Calculated properties

triclinic UTe4Br5 [P-1, no. 2] by r2SCAN+rVV10 shifted to the HSE06 gap -> long-wavelength refractive index 2.49, ε∞ 6.18, RI at 589 nm 2.83, birefringence Δn at long wavelengths 0.254, birefringence (λ = 589 nm) 0.490, optical absorption edge at 1 μm⁻¹ (direct transitions only) 2.05 eV
BaB12H12 [P31c] by r2SCAN shifted to the HSE06 gap -> long-wavelength refractive index 1.77, ε∞ 3.12, RI at 589 nm 1.79, birefringence Δn at long wavelengths 0.002, birefringence (λ = 589 nm) 0.002, Abbe number Vd 39
PtTeBr2 [P-1] by r2SCAN+rVV10 shifted to the HSE06 gap -> long-wavelength refractive index 3.29, ε∞ 10.8, RI at 589 nm 4.52, birefringence Δn at long wavelengths 0.680, birefringence (λ = 589 nm) 1.614, optical absorption edge at 1 μm⁻¹ (direct transitions only) 1.57 eV
tetragonal CsRb2HgH5 (cesium rubidium mercury hydride) [I4/mcm, no. 140] by r2SCAN shifted to the HSE06 gap -> long-wavelength refractive index 1.77, ε∞ 3.15, RI at 589 nm 1.83, birefringence Δn at long wavelengths 0.031, birefringence (λ = 589 nm) 0.034, Abbe number Vd 20